Simulation summary

r2SCAN+rVV10 run on Ge(110):H, one H on each top Ge atom, after substituting Cl for 6.6 H per nm², 1.36 nm² surface cell (remark: from a provisional projection) finished: mean ICOHP of the intact back bonds to Ge before the modification (surface Ge bonded to 1 Cl of the added atoms) = -5.32 eV, mean ICOHP of the intact back bonds to Ge after the modification (surface Ge bonded to 1 Cl of the added atoms) = -5.33 eV